Relaxed structures from a DFT study of an O vacancy near the interface of Al2SiO5 on GaN(0001)

They can include metastable forms and reference structures, such as a clean host or a free molecule. Learned potentials proposed many of the starting structures, and made any amorphous part.

A periodic cell (Al30Ga75H4N75O75Si15, charge +2), relaxed in r2SCAN:
274
Lattice="11.4785 0 0 -0.4415 11.47 0 0.5053 -0.5656 23.5528" pbc="T T T"
N 3.596 0.916 0.033
N 7.242 8.602 0.046
N 0.996 10.125 0.04
N 0.479 1.655 0.065
N 2.708 3.952 0.088
N 8.085 5.542 0.078
N 10.284 7.837 0.053
N 9.387 10.864 0.086
Ga 8.462 0.704 0.524
Ga 5.392 1.491 0.497
Ga 7.577 3.732 0.576
Ga 4.523 4.505 0.575
Ga 1.423 5.282 0.629
Ga 9.884 5.999 0.61
Ga 6.708 6.82 0.628
Ga 3.644 7.524 0.551
Ga 5.854 9.825 0.574
Ga 2.817 10.549 0.599
Ga 2.255 2.182 0.694
Ga 10.708 2.991 0.676
Ga 0.584 8.322 0.654
Ga 8.945 9.071 0.725
Ga -0.325 11.37 0.724
N 8.482 0.674 2.501
N 5.41 1.436 2.483
N 7.609 3.729 2.537
N 3.628 7.549 2.545
N 5.858 9.871 2.539
N 2.307 2.179 2.622
N 10.705 2.967 2.616
N 4.527 4.484 2.553
N 1.438 5.282 2.583
N 9.84 6.028 2.572
N 6.737 6.8 2.588
N 0.572 8.322 2.591
N 8.96 9.089 2.646
N 2.767 10.608 2.564
N -0.334 11.367 2.645
Ga 6.725 0.176 3.179
Ga 3.66 0.913 3.201
Ga 8.924 2.453 3.186
Ga 5.844 3.214 3.173
Ga 2.764 3.986 3.19
Ga 11.156 4.758 3.221
Ga 8.061 5.518 3.184
Ga 4.96 6.275 3.17
Ga 1.892 7.051 3.231
Ga 10.287 7.805 3.233
Ga 7.169 8.585 3.208
Ga 4.091 9.331 3.179
Ga 1.015 10.102 3.239
Ga 9.364 10.886 3.236
Ga 0.545 1.686 3.258
N 6.737 0.167 5.148
N 5.851 3.208 5.141
N 8.069 5.512 5.148
N 4.962 6.277 5.138
N 3.654 0.917 5.172
N 0.557 1.681 5.209
N 8.942 2.445 5.151
N 2.759 3.976 5.159
N 11.16 4.746 5.173
N 1.881 7.051 5.185
N 10.286 7.817 5.188
N 7.174 8.584 5.168
N 4.09 9.342 5.152
N 1.005 10.107 5.195
N 9.381 10.882 5.191
Ga 11.594 -0.103 5.834
Ga 8.492 0.674 5.811
Ga 5.416 1.431 5.795
Ga 2.33 2.193 5.805
Ga 10.707 2.963 5.79
Ga 7.619 3.724 5.761
Ga 4.527 4.493 5.76
Ga 1.449 5.26 5.789
Ga 9.837 6.026 5.777
Ga 6.729 6.787 5.754
Ga 3.656 7.56 5.783
Ga 0.572 8.33 5.831
Ga 8.944 9.088 5.794
Ga 5.847 9.854 5.794
Ga 2.772 10.604 5.821
N 7.629 3.719 7.726
N 4.525 4.489 7.727
N 9.853 6.027 7.733
N 6.729 6.781 7.715
N 3.655 7.562 7.739
N 11.593 -0.109 7.812
N 8.498 0.669 7.783
N 5.417 1.424 7.768
N 2.326 2.183 7.787
N 10.719 2.962 7.755
N 1.455 5.263 7.75
N 0.586 8.347 7.803
N 8.954 9.086 7.756
N 5.847 9.849 7.766
N 2.767 10.598 7.802
Ga 5.855 3.226 8.336
Ga 8.074 5.519 8.293
Ga 4.957 6.278 8.344
Ga 7.184 8.561 8.346
Ga 6.736 0.149 8.405
Ga 3.657 0.903 8.406
Ga 0.546 1.682 8.398
Ga 8.959 2.46 8.373
Ga 2.767 3.983 8.364
Ga 11.173 4.748 8.354
Ga 1.908 7.045 8.384
Ga 10.288 7.814 8.363
Ga 4.091 9.317 8.43
Ga 9.375 10.86 8.422
Ga 1.013 10.126 8.481
N 8.096 5.532 10.241
N 8.975 2.481 10.349
N 5.857 3.239 10.299
N 11.194 4.75 10.327
N 4.939 6.267 10.305
N 1.917 7.039 10.34
N 10.318 7.807 10.317
N 7.186 8.529 10.293
N 6.726 0.144 10.411
N 3.658 0.895 10.392
N 0.532 1.682 10.381
N 2.762 3.979 10.353
N 4.102 9.294 10.404
N 9.34 10.867 10.402
N 1.012 10.159 10.546
Ga 6.719 6.734 10.813
Ga 5.412 1.459 10.916
Ga 2.315 2.184 10.883
Ga 7.635 3.781 10.852
Ga 4.535 4.505 10.908
Ga 1.466 5.277 10.941
Ga 9.852 6.032 10.852
Ga 0.592 8.308 10.932
Ga 8.485 0.715 10.977
Ga 10.729 2.998 10.979
Ga 8.942 9.032 10.995
Ga 5.882 9.787 10.958
Ga 11.504 -0.068 11.075
Ga 3.661 7.521 11.092
Ga 2.856 10.582 11.14
H 9.034 8.865 12.503
O 7.586 3.876 12.703
O 9.795 5.667 12.71
O 6.627 6.329 12.668
O 8.29 1.102 12.849
O 5.428 1.822 12.798
O 2.287 2.047 12.773
O 4.266 4.434 12.801
O 0.89 8.081 12.78
O 6.127 9.36 12.795
O 11.062 0.423 12.934
O 11.149 3.181 12.893
O 1.308 5.408 12.917
O 3.578 7.277 12.925
O 3.51 10.581 12.919
Al 7.09 2.326 13.402
Al 0.628 1.789 13.535
Al 11.178 4.86 13.475
Al 8.141 5.539 13.485
Al 3.865 1.865 13.638
Al 2.089 6.845 13.691
Al 6.484 7.714 13.709
Al 9.493 0.307 13.945
O 8.082 10.255 14.129
Si 3.728 4.538 14.239
Si 0.506 8.825 14.188
O 8.154 7.312 14.259
O 1.417 10.127 14.312
Si 6.439 10.068 14.294
O 10.479 9.094 14.442
Si 2.939 10.677 14.432
O 3.361 0.756 14.809
Al 8.861 8.784 14.897
O 6.232 -0.164 15.019
O 3.863 3.147 14.993
O 8.516 4.717 14.979
O 6.994 2.479 15.06
O 3.05 5.635 15.142
O 1.082 7.55 15.097
O 6.101 8.698 15.094
O 0.794 1.75 15.211
O 11.12 5.266 15.236
O 9.673 0.887 15.525
O 3.559 10.157 15.902
Si 9.675 4.834 16.014
Al 11.54 6.758 16.493
O 8.726 9.322 16.485
Al 0.998 0.772 16.567
Si 6.572 2.478 16.564
Al 5.583 -0.33 16.671
O 5.183 1.579 16.791
Al 3.479 2.415 16.837
O 10.063 3.417 16.757
O 0.745 10.521 16.778
O 1.815 3.556 16.913
O 9.686 6.186 16.952
Al 9.422 1.519 17.088
Al 2.821 5.108 17.085
O 6.532 3.943 17.182
O 2.595 0.962 17.374
O 1.465 6.213 17.433
Al 2.642 10.641 17.43
O 7.638 1.586 17.471
O 11.145 8.152 17.459
Al 11.707 3.259 17.578
O 3.876 6.616 17.717
O 6.715 6.773 17.743
O 6.513 10.202 17.715
O 11.294 1.428 17.838
O 4.002 3.893 17.768
Si 8.132 9.771 17.868
Si 0.363 9.456 17.969
O 1.997 9.099 18.24
O 4.198 10.871 18.233
O 9.299 -0.2 18.297
Al 8.421 6.764 18.276
Si 5.329 6.922 18.532
Al 2.401 7.373 18.489
Al 5.567 4.106 18.621
O 8.38 8.491 18.843
O 11.312 4.12 19.027
O 9.185 2.518 19.165
O 8.828 5.285 19.238
O 4.961 8.343 19.231
Al 5.433 10.1 19.224
O 11.228 10.294 19.161
Al 10.719 0.237 19.253
Al 7.551 1.718 19.364
O 6.224 2.829 19.622
Si 9.773 4.043 19.562
O 5.37 5.606 19.559
O 7.058 0.092 19.982
O 2.059 6.947 20.073
O 10.678 0.928 20.921
O 5.343 10.02 21.09
O 10.141 3.728 21.184
O 1.736 -0.389 21.295
O 7.747 2.033 21.277
O 1.434 2.559 21.301
O 2.331 4.723 21.317
O 9.377 7.307 21.278
O 6.35 7.511 21.339
O 8.042 9.864 21.343
O 4.639 2.647 21.4
O 0.228 5.984 21.45
O 0.234 8.627 21.434
O 2.929 9.032 21.365
Si 6.275 2.954 21.499
O 6.724 4.498 21.489
Al 5.683 5.883 21.52
Si 2.447 6.347 21.511
O 4.066 6.685 21.508
Si 6.749 10.794 21.489
Al 9.472 2.119 21.646
Al 0.464 4.215 21.578
Al 4.608 8.444 21.565
Al 7.93 8.146 21.697
Al 0.848 0.985 21.761
Al 3.067 3.201 21.792
Si 10.863 7.297 21.842
Si 1.515 9.576 21.816
H 4.051 0.346 22.565
H 8.538 4.987 22.61
H 9.894 10.224 22.619
N 7.185 -0.341 23.258
N 6.341 2.681 23.398
N 2.317 6.511 23.372
N 9.475 1.923 23.493
N 11.69 4.15 23.51
N 5.484 5.71 23.534
N 4.633 8.732 23.513

A periodic cell (Al30Ga75H4N75O75Si15, charge +2), relaxed in r2SCAN:
274
Lattice="11.4785 0 0 -0.4415 11.47 0 0.5053 -0.5656 23.5528" pbc="T T T"
N 3.584 0.924 0.027
N 10.273 7.843 0.049
N 7.233 8.616 0.04
N 0.986 10.132 0.038
N 0.464 1.666 0.062
N 2.693 3.963 0.078
N 8.071 5.552 0.076
N 9.376 10.871 0.08
Ga 8.45 0.708 0.522
Ga 5.379 1.501 0.492
Ga 3.636 7.535 0.542
Ga 7.559 3.744 0.572
Ga 4.507 4.516 0.567
Ga 1.404 5.287 0.616
Ga 9.874 6.004 0.599
Ga 6.7 6.833 0.622
Ga 0.574 8.328 0.646
Ga 5.842 9.835 0.567
Ga 2.809 10.554 0.587
Ga 2.243 2.192 0.684
Ga 10.693 3.005 0.665
Ga 8.936 9.077 0.719
Ga -0.335 11.378 0.715
N 8.477 0.675 2.498
N 5.404 1.44 2.476
N 7.602 3.737 2.531
N 4.517 4.49 2.547
N 3.621 7.551 2.538
N 5.852 9.872 2.534
N 2.299 2.183 2.614
N 10.698 2.973 2.608
N 1.429 5.285 2.576
N 9.833 6.03 2.568
N 6.732 6.804 2.582
N 0.566 8.321 2.586
N 8.954 9.089 2.64
N 2.761 10.608 2.554
N -0.34 11.368 2.636
Ga 6.719 0.178 3.169
Ga 3.653 0.913 3.184
Ga 0.536 1.687 3.245
Ga 8.916 2.458 3.173
Ga 5.838 3.22 3.16
Ga 2.756 3.989 3.182
Ga 11.149 4.762 3.215
Ga 8.055 5.522 3.181
Ga 4.956 6.28 3.161
Ga 1.888 7.052 3.224
Ga 10.28 7.806 3.228
Ga 7.165 8.585 3.204
Ga 4.085 9.332 3.171
Ga 1.009 10.103 3.228
Ga 9.36 10.883 3.228
N 6.737 0.166 5.137
N 8.94 2.448 5.137
N 5.855 3.214 5.126
N 8.066 5.513 5.149
N 4.967 6.277 5.13
N 4.089 9.335 5.144
N 3.65 0.909 5.151
N 0.551 1.672 5.198
N 2.758 3.972 5.157
N 11.158 4.747 5.173
N 1.883 7.048 5.184
N 10.283 7.814 5.187
N 7.175 8.577 5.166
N 1.003 10.102 5.186
N 9.382 10.869 5.18
Ga 4.534 4.495 5.745
Ga 11.59 -0.114 5.827
Ga 8.502 0.671 5.785
Ga 5.409 1.436 5.766
Ga 2.327 2.18 5.784
Ga 10.704 2.958 5.773
Ga 7.62 3.724 5.761
Ga 1.449 5.258 5.783
Ga 9.832 6.027 5.777
Ga 6.727 6.784 5.764
Ga 3.663 7.552 5.778
Ga 0.569 8.327 5.823
Ga 8.941 9.081 5.8
Ga 5.848 9.849 5.78
Ga 2.77 10.598 5.807
N 8.528 0.664 7.744
N 5.408 1.438 7.724
N 10.724 2.953 7.737
N 7.638 3.719 7.732
N 4.539 4.49 7.709
N 9.854 6.026 7.741
N 6.729 6.773 7.733
N 3.672 7.541 7.74
N 5.855 9.846 7.745
N 11.589 -0.13 7.809
N 2.327 2.156 7.765
N 1.462 5.255 7.763
N 0.587 8.336 7.799
N 8.951 9.067 7.771
N 2.766 10.581 7.786
Ga 6.749 0.174 8.325
Ga 5.857 3.225 8.333
Ga 2.795 3.948 8.307
Ga 11.162 4.732 8.32
Ga 8.079 5.519 8.316
Ga 3.671 0.882 8.388
Ga 0.542 1.663 8.378
Ga 8.966 2.444 8.363
Ga 4.967 6.257 8.381
Ga 1.921 7.057 8.361
Ga 10.297 7.81 8.385
Ga 7.174 8.556 8.364
Ga 4.101 9.308 8.409
Ga 9.369 10.843 8.431
Ga 1.015 10.113 8.482
N 6.754 0.206 10.254
N 8.994 2.463 10.335
N 5.859 3.247 10.292
N 2.791 3.924 10.294
N 11.203 4.728 10.322
N 8.122 5.538 10.278
N 10.343 7.797 10.348
N 7.156 8.526 10.326
N 3.678 0.861 10.377
N 0.522 1.652 10.354
N 4.959 6.223 10.363
N 1.94 7.031 10.351
N 4.11 9.268 10.364
N 9.328 10.825 10.428
N 1.009 10.127 10.543
Ga 1.508 5.234 10.678
Ga 2.313 2.132 10.84
Ga 7.647 3.76 10.822
Ga 5.443 1.443 10.888
Ga 9.888 6.024 10.879
Ga 6.731 6.732 10.878
Ga 5.873 9.874 10.881
Ga 8.469 0.693 10.978
Ga 10.738 2.97 10.985
Ga 4.526 4.46 10.99
Ga 0.617 8.287 10.986
Ga 8.921 8.998 11.029
Ga 11.502 -0.097 11.066
Ga 3.699 7.515 11.117
Ga 2.862 10.543 11.128
H 8.925 8.628 12.515
O 6.065 10.369 12.591
O 5.488 1.841 12.741
O 2.262 2.025 12.702
O 7.687 3.835 12.675
O 4.084 4.146 12.847
O 9.947 5.664 12.758
O 6.767 6.281 12.753
O 11.079 0.392 12.921
O 8.358 1.119 12.851
O 11.198 3.175 12.888
O 3.645 7.137 12.92
O 0.978 8.014 12.856
O 3.362 10.209 12.883
O 1.623 5.164 13.339
Al 7.12 2.301 13.385
Al 0.66 1.743 13.502
Al 3.9 2.115 13.546
Al 8.28 5.399 13.472
Al 11.289 4.8 13.581
Al 9.519 0.281 13.944
Al 2.236 6.933 13.892
Si 3.105 4.546 14.072
Al 6.554 7.35 14.082
Si 6.453 10.215 14.107
O 8.135 10.197 14.072
Si 0.542 8.859 14.22
O 10.489 9.012 14.411
O 1.34 10.238 14.353
Si 2.93 10.689 14.352
O 3.592 0.766 14.539
O 8.205 7.193 14.548
O 5.912 8.772 14.647
Al 8.882 8.787 14.917
O 6.939 2.559 15.023
O 3.418 3.207 14.96
O 8.643 4.604 14.967
O 6.427 -0.16 15.152
O 0.823 1.752 15.174
O 3.123 5.729 15.191
O 1.152 7.653 15.199
O 11.17 5.303 15.307
O 9.708 0.878 15.527
O 3.531 10.22 15.859
Si 9.726 4.835 16.068
Si 6.551 2.526 16.537
Al 11.553 6.8 16.543
O 8.675 9.358 16.481
Al 0.952 0.799 16.552
Al 5.569 -0.264 16.656
O 5.143 1.659 16.741
Al 3.409 2.509 16.759
O 10.098 3.434 16.833
O 0.699 10.554 16.816
O 1.77 3.622 16.998
Al 2.846 5.184 17.041
O 9.682 6.193 16.985
Al 9.408 1.511 17.087
O 6.573 3.982 17.187
O 2.591 0.999 17.25
O 7.616 1.612 17.444
Al 2.619 10.68 17.38
O 1.473 6.259 17.469
O 11.114 8.184 17.497
Al 11.708 3.282 17.705
O 4.014 3.958 17.704
O 3.878 6.687 17.727
O 6.696 6.846 17.714
O 6.487 10.194 17.746
O 11.291 1.444 17.872
Si 8.104 9.792 17.879
Si 0.348 9.484 18.006
O 1.988 9.139 18.244
O 4.174 10.913 18.206
O 9.281 -0.173 18.294
Al 8.407 6.791 18.282
Si 5.322 6.966 18.541
Al 2.404 7.418 18.514
Al 5.559 4.134 18.592
O 8.383 8.512 18.847
O 9.147 2.543 19.189
O 11.29 4.132 19.157
Al 5.396 10.142 19.224
O 11.2 10.304 19.203
Al 10.697 0.249 19.267
Al 7.516 1.742 19.347
O 8.79 5.311 19.254
O 4.941 8.373 19.271
O 5.387 5.636 19.542
O 6.193 2.853 19.61
Si 9.715 4.065 19.612
O 7.028 0.116 19.969
O 2.04 6.981 20.093
O 10.651 0.947 20.93
O 5.319 10.055 21.096
O 10.062 3.749 21.233
O 1.72 -0.374 21.3
O 7.706 2.031 21.278
O 1.411 2.569 21.285
O 2.315 4.735 21.299
O 9.363 7.336 21.275
O 6.344 7.529 21.334
O 8.023 9.893 21.331
O 4.615 2.648 21.397
O 11.671 5.991 21.437
O 0.225 8.639 21.436
O 2.922 9.058 21.363
Si 6.248 2.963 21.494
Al 0.43 4.226 21.529
O 6.706 4.504 21.484
Al 5.68 5.899 21.517
Si 2.445 6.354 21.512
O 4.062 6.693 21.498
Al 4.601 8.461 21.54
Si 6.729 10.823 21.482
Al 9.432 2.122 21.654
Al 7.918 8.175 21.691
Al 0.827 0.998 21.76
Al 3.043 3.212 21.782
Si 10.849 7.31 21.837
Si 1.505 9.59 21.813
H 4.039 0.354 22.559
H 8.53 4.992 22.608
H 9.884 10.232 22.613
N 7.172 -0.329 23.257
N 6.322 2.694 23.397
N 2.308 6.518 23.365
N 9.454 1.927 23.498
N 11.677 4.158 23.49
N 5.476 5.722 23.529
N 4.624 8.739 23.501

A periodic cell (Al30Ga75H4N75O75Si15, charge +2), relaxed in r2SCAN:
274
Lattice="11.4785 0 0 -0.4415 11.47 0 0.5053 -0.5656 23.5528" pbc="T T T"
N 3.575 0.914 0.027
N 10.264 7.829 0.042
N 7.221 8.597 0.034
N 0.976 10.124 0.029
N 0.461 1.651 0.059
N 2.689 3.948 0.074
N 8.062 5.536 0.063
N 9.367 10.862 0.077
Ga 8.439 0.697 0.521
Ga 5.372 1.485 0.488
Ga 3.618 7.515 0.543
Ga 7.556 3.73 0.573
Ga 4.502 4.502 0.565
Ga 1.402 5.282 0.612
Ga 9.863 5.994 0.604
Ga 6.684 6.816 0.617
Ga 0.568 8.318 0.644
Ga 5.833 9.819 0.569
Ga 2.794 10.55 0.602
Ga 2.237 2.183 0.694
Ga 10.691 2.99 0.672
Ga 8.925 9.068 0.716
Ga -0.343 11.368 0.724
N 8.464 0.682 2.496
N 5.394 1.444 2.473
N 7.592 3.736 2.53
N 4.511 4.489 2.541
N 3.612 7.558 2.533
N 5.842 9.882 2.531
N 2.292 2.188 2.619
N 10.69 2.974 2.609
N 1.421 5.289 2.568
N 9.824 6.034 2.563
N 6.721 6.809 2.574
N 0.557 8.334 2.581
N 8.944 9.1 2.635
N 2.751 10.619 2.561
N -0.348 11.377 2.642
Ga 6.708 0.188 3.181
Ga 3.646 0.925 3.205
Ga 8.91 2.463 3.188
Ga 5.827 3.22 3.174
Ga 2.748 3.996 3.191
Ga 11.142 4.766 3.218
Ga 8.044 5.527 3.179
Ga 4.944 6.282 3.162
Ga 1.876 7.058 3.223
Ga 10.272 7.815 3.224
Ga 7.154 8.594 3.201
Ga 4.074 9.341 3.179
Ga 1 10.114 3.244
Ga 9.35 10.896 3.236
Ga 0.532 1.697 3.263
N 6.723 0.193 5.149
N 5.838 3.224 5.14
N 8.054 5.531 5.139
N 4.951 6.293 5.123
N 4.077 9.368 5.149
N 3.644 0.942 5.174
N 0.552 1.705 5.212
N 8.934 2.466 5.153
N 2.747 3.994 5.159
N 11.149 4.763 5.168
N 1.869 7.07 5.172
N 10.276 7.84 5.175
N 7.164 8.607 5.157
N 0.997 10.137 5.201
N 9.374 10.908 5.188
Ga 6.713 6.81 5.747
Ga 11.585 -0.071 5.849
Ga 8.481 0.695 5.816
Ga 5.398 1.453 5.817
Ga 2.323 2.215 5.826
Ga 10.702 2.982 5.802
Ga 7.604 3.743 5.764
Ga 4.517 4.513 5.765
Ga 1.438 5.281 5.792
Ga 9.826 6.048 5.766
Ga 3.647 7.578 5.771
Ga 0.563 8.354 5.823
Ga 8.936 9.113 5.786
Ga 5.838 9.879 5.792
Ga 2.764 10.636 5.838
N 7.614 3.747 7.726
N 4.518 4.517 7.723
N 1.444 5.296 7.75
N 9.843 6.063 7.715
N 6.713 6.816 7.701
N 3.654 7.588 7.715
N 8.954 9.128 7.745
N 11.592 -0.053 7.832
N 8.492 0.698 7.786
N 5.396 1.453 7.796
N 2.328 2.215 7.812
N 10.723 2.987 7.771
N 0.582 8.386 7.786
N 5.847 9.885 7.758
N 2.768 10.65 7.825
Ga 8.062 5.558 8.273
Ga 10.285 7.852 8.347
Ga 7.185 8.593 8.33
Ga 6.727 0.186 8.418
Ga 8.951 2.491 8.368
Ga 5.837 3.256 8.367
Ga 2.764 4.021 8.382
Ga 11.156 4.785 8.353
Ga 4.944 6.303 8.356
Ga 1.91 7.086 8.37
Ga 4.09 9.34 8.41
Ga 9.378 10.897 8.432
Ga 3.644 0.951 8.488
Ga 0.563 1.731 8.457
Ga 1.007 10.164 8.483
N 8.082 5.586 10.21
N 8.962 2.52 10.338
N 5.842 3.27 10.322
N 2.753 4.051 10.345
N 11.156 4.801 10.321
N 4.929 6.295 10.309
N 1.928 7.101 10.312
N 10.315 7.859 10.291
N 7.203 8.569 10.274
N 6.731 0.182 10.421
N 4.111 9.314 10.361
N 9.367 10.917 10.422
N 3.639 0.967 10.542
N 0.573 1.764 10.488
N 1.008 10.209 10.517
Ga 7.619 3.84 10.804
Ga 9.823 6.098 10.836
Ga 6.704 6.781 10.802
Ga 1.439 5.349 10.893
Ga 0.592 8.354 10.914
Ga 5.882 9.816 10.905
Ga 8.498 0.752 10.969
Ga 5.429 1.505 11.026
Ga 2.349 2.327 11.05
Ga 10.696 3.057 10.998
Ga 4.526 4.542 11.002
Ga 8.951 9.072 10.992
Ga 11.537 -0.013 11.105
Ga 3.66 7.554 11.122
Ga 2.851 10.576 11.136
H 9.057 8.889 12.507
O 6.601 6.384 12.643
O 7.685 3.987 12.658
O 9.735 5.844 12.712
O 0.921 8.142 12.709
O 6.142 9.378 12.749
O 5.766 1.752 12.846
O 4.252 4.309 12.808
O 1.202 5.499 12.797
O 8.472 1.178 12.862
O 10.953 3.271 12.94
O 3.42 10.1 12.854
O 11.154 0.489 12.986
O 3.678 7.218 12.962
O 2.126 2.792 13.059
Al 7.345 2.451 13.361
Al 11.105 4.982 13.41
Al 8.097 5.637 13.496
Al 0.553 1.985 13.606
Al 6.275 7.706 13.739
Al 2.261 6.598 13.769
Si 3.224 3.812 13.903
Al 9.584 0.326 13.971
Si 0.561 8.749 14.143
O 8.104 10.288 14.122
Si 6.461 10.11 14.193
O 3.53 0.705 14.288
O 7.973 7.329 14.349
Si 2.882 10.607 14.275
O 1.32 10.156 14.362
Al 5.07 1.503 14.496
O 10.515 8.816 14.511
O 6.16 -0.109 14.896
O 8.501 4.669 14.938
O 2.763 5.133 14.88
Al 8.851 8.748 14.881
O 6.754 2.419 14.988
O 1.224 7.494 15.04
O 3.965 2.944 15.074
O 5.997 8.836 15.082
O 11.084 5.303 15.191
O 0.739 1.728 15.254
O 9.609 0.923 15.557
O 3.522 10.194 15.805
Si 9.659 4.826 15.985
Al 0.099 6.738 16.387
O 8.748 9.379 16.446
Al 0.965 0.724 16.573
O 5.185 1.448 16.612
Si 6.566 2.433 16.583
Al 5.129 10.917 16.613
O 10.076 3.418 16.736
Al 3.414 2.418 16.788
O 0.709 10.483 16.814
O 1.804 3.467 16.911
Al 2.822 5.024 16.851
O 9.636 6.167 16.918
O 2.623 0.898 17.233
Al 9.432 1.519 17.154
O 6.534 3.889 17.178
O 1.486 6.127 17.317
O 7.619 1.533 17.442
O 11.164 8.071 17.43
Al 2.611 10.575 17.351
Al 11.702 3.233 17.577
O 3.893 6.572 17.565
O 3.994 3.854 17.715
O 6.715 6.725 17.672
O 6.509 10.167 17.669
Si 8.14 9.753 17.841
O 11.293 1.388 17.867
Si 0.361 9.374 17.971
Al 8.409 6.724 18.231
O 2.005 9.019 18.176
O 4.178 10.782 18.162
O 9.283 -0.224 18.321
Si 5.316 6.882 18.436
Al 2.408 7.272 18.391
Al 5.527 4.081 18.599
O 8.369 8.456 18.788
O 11.3 4.095 19.022
O 9.159 2.497 19.09
O 4.961 8.3 19.133
O 8.807 5.258 19.218
Al 5.409 10.048 19.194
O 11.201 10.194 19.167
Al 10.723 0.159 19.273
Al 7.527 1.692 19.362
Si 9.754 4.018 19.534
O 5.336 5.596 19.501
O 6.183 2.787 19.584
O 7.021 0.064 19.958
O 2.063 6.897 19.992
O 10.656 0.9 20.917
O 5.313 9.978 21.053
O 7.735 2.028 21.241
O 10.115 3.697 21.155
O 1.712 -0.402 21.275
O 1.413 2.543 21.286
O 2.308 4.706 21.3
O 9.357 7.286 21.268
O 6.321 7.499 21.323
O 2.894 8.997 21.347
O 8.013 9.836 21.311
O 4.614 2.619 21.384
O 6.679 4.482 21.443
O 0.236 5.986 21.429
O 0.214 8.615 21.425
Si 6.246 2.936 21.49
Al 5.648 5.874 21.491
Si 2.406 6.336 21.464
O 4.034 6.67 21.481
Si 6.716 10.761 21.466
Al 0.446 4.202 21.555
Al 4.573 8.423 21.582
Al 9.455 2.097 21.652
Al 7.905 8.122 21.688
Al 0.832 0.973 21.76
Al 3.045 3.189 21.782
Si 10.844 7.286 21.833
Si 1.492 9.565 21.807
H 4.027 0.346 22.559
H 8.52 4.981 22.595
H 9.877 10.224 22.61
N 7.159 -0.353 23.231
N 2.295 6.508 23.349
N 6.325 2.675 23.378
N 9.453 1.915 23.491
N 11.666 4.145 23.489
N 5.463 5.705 23.512
N 4.608 8.728 23.508
